Computed values

compound	case	method	remark	result
amorphous Si3N4 surface with 4.3 NH2 nm⁻² and 4.3 NH nm⁻²	reaction N-H* + MoO2Cl2 → N-MoO2Cl* + HCl at a full inhibitor layer of trichloro(propyl)silane (bound by Si(nPr)Cl3 + H* → SiC3H7Cl2* + HCl; 2.6 per nm²), 1.16 nm² of surface per supercell	r2SCAN+rVV10	not checked against measurements; from a constrained structure, not a true saddle; its edge-sharing tetrahedra may be unusually reactive; one patch of a glass that a learned potential made; the products lie above the transition state; the slab has a lower form	transition-state energy (relative to the separated reactants) 0.32 eV
amorphous Al2O3 with 7.2 OH/nm²	reaction Mo(CO)6 → Mo(CO)5* + CO at a full inhibitor layer of butylamine (bound by BuNH2 + OH* → C4H10N* + H2O; 3.6 per nm²), less one molecule per cell,, 1.11 nm² of surface per supercell	HSE06-D3(BJ)//r2SCAN+rVV10	not checked against measurements; an unconfirmed saddle; one patch of a glass that a learned potential made; the slab has a lower form	transition-state energy (relative to the separated reactants) 0.42 eV; activation barrier (from the adsorbed state) 1.13 eV
amorphous SiO2 with 4.1 OH/nm²	reaction [C4H10O2Si]H* + HfCp(NMe2)3 → [C4H10O2Si]Hf(C5H5)(NMe2)2* + HNMe2 (HfCp(NMe2)3 = (cyclopentadienyl)tris(dimethylamido)hafnium) at a full inhibitor layer of butyltrihydroxysilane (bound by Si(nBu)(OH)3 + H* → SiC4H11O2* + H2O; 2.8 per nm²), less one molecule per cell,, 1.45 nm² of surface per supercell	optB88-vdW//r2SCAN+rVV10	not checked against measurements; one patch of a glass that a learned potential made; the slab has a lower form	transition-state energy (relative to the separated reactants) -1.28 eV; reaction energy (from the separated reactants to the adsorbed products) -2.27 eV; reaction energy (from the separated reactants to the separated products) -1.64 eV
clean Ru(0001) surface	reaction Ru(dmpd)2 → C14H21Ru* + H* (by C-H scission; Ru(dmpd)2 = bis(2,4-dimethylpentadienyl)ruthenium) at a full inhibitor layer of acetylacetone (enol) (bound by Hacac → C5H7O2* + ½ H2; 2.5 per nm²), 1.57 nm² of surface per supercell	r2SCAN+rVV10	not checked against measurements; an unconfirmed saddle; the inhibitors move aside, over an unknown barrier	transition-state energy (relative to the separated reactants) 0.62 eV; activation barrier (from the adsorbed state) 1.47 eV; shift of the transition-state energy by the inhibitor (inhibited less uninhibited surface, each at its best site) 4.27 eV
amorphous HfO2 with 6.7 OH/nm²	reaction [C4H10O3Si]H* + HfCp(NMe2)3 → [C4H10O3Si]Hf(C5H5)(NMe2)2* + HNMe2 (HfCp(NMe2)3 = (cyclopentadienyl)tris(dimethylamido)hafnium) at a full inhibitor layer of butyltrihydroxysilane (bound by Si(nBu)(OH)3 + OH* → SiC4H11O3* + H2O; 4.2 per nm²), 1.19 nm² of surface per supercell	ωB97M-V//r2SCAN+rVV10	not checked against measurements; from a constrained structure, not a true saddle; one patch of a glass that a learned potential made; the reference layer relaxed to a lower form	transition-state energy (relative to the separated reactants) -0.53 eV; activation barrier (from the adsorbed state) 0.44 eV
clean W(110) surface	reaction C3H9Si* + H2O → C3H10OSi + H* at a full inhibitor layer of chlorotrimethylsilane (bound by SiMe3Cl → SiC3H9* + Cl*; 2.0 per nm²), 1.48 nm² of surface per supercell	rev-vdW-DF2//r2SCAN+rVV10	r2SCAN+rVV10 missed its lab check on layers' densities and losses; a higher saddle may lie on the way	transition-state energy (relative to the separated reactants) 0.17 eV; largest barrier from a minimum on the path itself 1.56 eV
bare TiN(100)	reaction MoO2Cl2 → MoO2Cl* + Cl* at a full inhibitor layer of diethyl sulfide (bound by Et2S → C2H5S* + C2H5*; 2.2 per nm²), 1.78 nm² cell	optB88-vdW//r2SCAN+rVV10	not checked against measurements; its electronic state is in doubt	transition-state energy (relative to the separated reactants) -1.77 eV; activation barrier (from the adsorbed state) 1.00 eV; shift of the transition-state energy by the inhibitor (inhibited less uninhibited surface, each at its best site) 1.71 eV
clean Cu(111) surface	reaction HfCp(NMe2)3 → Hf(C5H5)(NMe2)2* + NMe2* (HfCp(NMe2)3 = (cyclopentadienyl)tris(dimethylamido)hafnium) at a full inhibitor layer of butylamine (bound by BuNH2 → C4H10N* + ½ H2; 6.1 per nm²), less one molecule per cell,, 1.48 nm² of surface per supercell	rev-vdW-DF2//r2SCAN+rVV10	not checked against measurements; a surface atom is drawn up, over an unknown barrier; from a constrained structure, not a true saddle; its electronic state is in doubt	transition-state energy (relative to the separated reactants) 3.99 eV; activation barrier (from the adsorbed state) 4.48 eV; shift of the transition-state energy by the inhibitor (inhibited less uninhibited surface, each at its best site) 4.18 eV
clean Pt(111) surface	reaction MoO2Cl2 → MoO2Cl* + Cl* at a full inhibitor layer of trimethoxy(propyl)silane (bound by Si(nPr)(OMe)3 → SiC6H15O3* + ½ H2; 1.8 per nm²), 1.67 nm² of surface per supercell	r2SCAN+rVV10	not checked against measurements; from a constrained structure, not a true saddle; the top may be a constrained point on the way into the layer	transition-state energy (relative to the separated reactants) -0.56 eV; shift of the transition-state energy by the inhibitor (inhibited less uninhibited surface, each at its best site) 1.04 eV